DFT results

Q: What does DFT (r2SCAN) give for ScGe2NbO8 (space group I-4)?
A: The formation energy from the elements is -2.54 eV per atom.

Q: What does hybrid DFT (HSE06) give for SnZn2Te4 (space group I-4, No. 82)?
A: The volume per atom is 32.4 Å^3/atom.

Q: What does PET-OMat-S (machine-learned potential) give for Ag4BC (space group P4/mmm, No. 123)?
A: The formation energy from the elements is 1.10 eV per atom.

Q: What does r2SCAN-L give for SrCaO4 (space group C2) (+1.5% biaxial strain in the (001) plane)?
A: The calculated Eg^dir is 3.453 eV.

Q: What does DFT (LDA) give for HgPbS2 (space group P3m1, No. 156)?
A: The reciprocal of the direction-averaged inverse hole effective mass is 0.703 m₀.

Q: What does DFT (r2SCAN) give for Bi2CuSr2Li (space group P-6m2, No. 187)?
A: The formation energy from the elements is -0.81 eV per atom.

Task: estimate the DFT (PBEsol) result for AuP (space group Imma, No. 74).
Answer: Voigt–Reuss–Hill shear modulus 28.65 GPa, Hill-averaged Young's modulus 74.15 GPa, ν_VRH 0.294, vL (polycrystal) 3.235 km s⁻¹, polycrystalline transverse sound velocity 1.747 km s⁻¹ and Debye temperature ΘD from the average sound velocity 213.3 K

Task: estimate the DFT (LDA) result for SrInClBr2 (space group P21/m).
Answer: calculated Eg^dir 2.813 eV